DFT results

* CdK2F2I2 [P4/mmm]: LDA formation energy -2.26 eV/atom
* SnNi4Si [P-6m2]: PBEsol formation energy -0.32 eV/atom
* Sb4SeTe5 [Cm]: LDA (remark: doubtful: it includes the strain energy of another functional's geometry) formation energy -0.07 eV/atom
* WMoP3Sb [Cm]: BLYP formation energy -0.07 eV/atom